HfSeS [P3m1] was studied in HSE06+D3, where its cell volume per atom equals 22.5 Å3/atom.
tetragonal La4GeSe3 [I4/mmm] was studied in r2SCAN, where its cell volume per atom equals 29.2 Å3/atom.
Within r2SCAN, InGa2AlO6 [Cm] is found to have a cell volume per atom of 11.1 Å3/atom.
RbBaP [P4/nmm] was studied in HSE06, where its cell volume per atom equals 41.9 Å3/atom.